DFT results

According to r2SCAN+rVV10, a Si atom (bonded to C and 3 Cl, and to O of the surface) of intact adsorbed SiMeCl3 on amorphous HfO2 with 6.7 OH groups/nm² (at a coverage of 0.84/nm²) (remark: one small patch, and a learned potential made the glass; at best metastable, as a reacted form is lower; a bond of the surface opens) has a bond length Si-C of 1.85 Å, a shortest bond length Si-Cl of 2.11 Å, a longest bond length Si-Cl of 2.34 Å, a bond length Si-O (to the surface) of 1.64 Å and a height above the adsorbate-free surface's top heavy atom of 0.1 Å.
At the RPBE level, a Ge DB backed by three Ge atoms near the Ge(001)/GeO2 interface (1.5 Å into the Ge from interface 2, total charge 0, reaction: Ge-H + HF → Ge-F + H2) (remark: one path at one site in one model; the reactants have a lower arrangement; not checked against measurements) shows an energy of the initial state relative to the neutral passivated site alone and HF in the gas of 0.48 eV.